First-principles data

According to r2SCAN meta-GGA, La2Zn3Sn3 in Pmmm has a mean atoms-in-molecules (AIM) basin volume for La of 22.8 Å³, a mean atoms-in-molecules (AIM) basin volume for Zn of 20.8 Å³ and a mean atoms-in-molecules (AIM) basin volume for Sn of 29.6 Å³.
At the r2SCAN meta-GGA level, Ag₃GaLa in #8 shows a mean atoms-in-molecules (AIM) basin volume for La of 23.0 Å³, a mean atoms-in-molecules (AIM) basin volume for Ag of 21.9 Å³ and a mean atoms-in-molecules (AIM) basin volume for Ga of 19.1 Å³.
At the r2SCAN+rVV10 level, Cl₆Cs₂CuRu in #164 shows a mean atoms-in-molecules (AIM) basin volume for Cs of 35.0 Å³, a mean atoms-in-molecules (AIM) basin volume for Cu of 11.3 Å³, a mean atoms-in-molecules (AIM) basin volume for Ru of 13.3 Å³ and a mean atoms-in-molecules (AIM) basin volume for Cl of 27.0 Å³.
According to r2SCAN meta-GGA, Au₉Ga₂La₃ in #71 has a mean atoms-in-molecules (AIM) basin volume for La of 21.5 Å³, a mean atoms-in-molecules (AIM) basin volume for Au of 23.0 Å³ and a mean atoms-in-molecules (AIM) basin volume for Ga of 15.4 Å³.
According to r2SCAN meta-GGA, ordered MgZr₀.₅Ti₀.₅ in #99 has a mean atoms-in-molecules (AIM) basin volume for Mg of 16.9 Å³, a mean atoms-in-molecules (AIM) basin volume for Zr of 28.7 Å³ and a mean atoms-in-molecules (AIM) basin volume for Ti of 22.7 Å³.
At the r2SCAN+U level, MnO₆PaRa₂ in #139 shows a mean atoms-in-molecules (AIM) basin volume for Ra of 25.4 Å³, a mean atoms-in-molecules (AIM) basin volume for Mn of 8.5 Å³, a mean atoms-in-molecules (AIM) basin volume for Pa of 15.0 Å³ and a mean atoms-in-molecules (AIM) basin volume for O of 13.7 Å³.
According to r2SCAN+rVV10, Sn3Bi8 in P-1 has a mean atoms-in-molecules (AIM) basin volume for Sn of 28.3 Å³ and a mean atoms-in-molecules (AIM) basin volume for Bi of 32.9 Å³.
At the r2SCAN meta-GGA level, IrPdV₂ in #123 shows a mean atoms-in-molecules (AIM) basin volume for V of 9.9 Å³, a mean atoms-in-molecules (AIM) basin volume for Ir of 18.2 Å³ and a mean atoms-in-molecules (AIM) basin volume for Pd of 17.8 Å³.
According to r2SCAN meta-GGA, Ni₃Sc₂Zn₂ in #166 has a mean atoms-in-molecules (AIM) basin volume for Sc of 10.6 Å³, a mean atoms-in-molecules (AIM) basin volume for Ni of 16.5 Å³ and a mean atoms-in-molecules (AIM) basin volume for Zn of 16.0 Å³.
According to r2SCAN meta-GGA, ClHoMoO₄ in #12 has a mean atoms-in-molecules (AIM) basin volume for Ho of 13.0 Å³, a mean atoms-in-molecules (AIM) basin volume for Mo of 10.9 Å³, a mean atoms-in-molecules (AIM) basin volume for O of 15.8 Å³ and a mean atoms-in-molecules (AIM) basin volume for Cl of 30.4 Å³.
At the r2SCAN meta-GGA level, VMnAlC in P-3m1 shows a mean atoms-in-molecules (AIM) basin volume for V of 10.1 Å³, a mean atoms-in-molecules (AIM) basin volume for Mn of 11.2 Å³, a mean atoms-in-molecules (AIM) basin volume for Al of 15.2 Å³ and a mean atoms-in-molecules (AIM) basin volume for C of 9.8 Å³.
According to r2SCAN meta-GGA, ScZrRuAg in P4mm has a mean atoms-in-molecules (AIM) basin volume for Sc of 11.1 Å³, a mean atoms-in-molecules (AIM) basin volume for Zr of 14.6 Å³, a mean atoms-in-molecules (AIM) basin volume for Ru of 23.9 Å³ and a mean atoms-in-molecules (AIM) basin volume for Ag of 24.6 Å³.